DFT results

At the optB88-vdW on rev-vdW-DF2 geometries level, an ordered monolayer of the amine C18H39N (R-NH2 → RNH2*, R = octadecyl) on bare RuO2(110) (5.1 molecules per nm², 2 per cell) (remark: not checked against measurements; r2SCAN+rVV10's magnetism here may be an artefact; noisy by about 0.05 eV) shows a work function of the uncoated surface of 5.75 eV. According to r²SCAN+rVV10 on rev-vdW-DF2 geometries, an ordered monolayer of the amine C10H6F17N (R-NH2 → RNH2*, R = 1H,1H,2H,2H-perfluorodecyl) on bare (0001) surface of θ-TaN ending in an Ta layer (areal density 3.36 nm⁻², 1-molecule supercell) (remark: not checked against measurements) has a work function of the uncoated surface of 5.25 eV. At the optB88-vdW on rev-vdW-DF2 geometries level, an ordered monolayer of the carboxylic acid C7H6O2 (R-COOH → RCOO* + ½ H2, R = phenyl) on clean Ti(0001) (areal density 3.85 nm⁻², 2-molecule supercell) (remark: not checked against measurements; r2SCAN+rVV10's magnetism here may be an artefact; noisy by about 0.05 eV) shows a work function of the uncoated surface of 4.58 eV. According to optB88-vdW on rev-vdW-DF2 geometries, an ordered monolayer of the phosphonic acid C6H7O3P (R-PO(OH)2 → RPO3* + H2, R = phenyl) on clean Ta(110) (areal density 4.35 nm⁻², 2-molecule supercell) (remark: not checked against measurements; noisy by about 0.05 eV) has a work function of the uncoated surface of 4.99 eV. According to r²SCAN+rVV10 on rev-vdW-DF2 geometries, an ordered monolayer of the thiol C6H6S (R-SH → RS* + ½ H2, R = phenyl) on clean Ir(111) (areal density 5.24 nm⁻², 2-molecule supercell) (remark: not checked against measurements) has a work function of the uncoated surface of 5.65 eV. According to optB88-vdW on rev-vdW-DF2 geometries, an ordered monolayer of the phosphonic acid C11H25O3P (R-PO(OH)2 → RPO3H* + ½ H2, R = undecyl) on clean Rh(111) (areal density 3.22 nm⁻², 1-molecule supercell) (remark: not checked against measurements; noisy by about 0.05 eV) has a work function of the uncoated surface of 5.47 eV. According to r²SCAN+rVV10 on rev-vdW-DF2 geometries, an ordered monolayer of the thiol C8H18S (R-SH → RS* + ½ H2, R = octyl) on bare Al(111) (4.84 molecules per nm², 1 per cell) (remark: not checked against measurements) has a work function of the uncoated surface of 4.21 eV. According to r²SCAN+rVV10 on rev-vdW-DF2 geometries, an ordered monolayer of the carboxylic acid C19H38O2 (R-COOH → RCOO* + ½ H2, R = octadecyl) on clean Cu(110) (areal density 4.46 nm⁻², 2-molecule supercell) (remark: not checked against measurements) has a work function of the uncoated surface of 4.55 eV. According to optB88-vdW on rev-vdW-DF2 geometries, an ordered monolayer of the phosphonic acid C18H39O3P (R-PO(OH)2 → RPO3H* + ½ H2, R = octadecyl) on clean Co(0001) (areal density 4.76 nm⁻², 1-molecule supercell) (remark: not checked against measurements; noisy by about 0.05 eV) has a work function of the uncoated surface of 5.24 eV.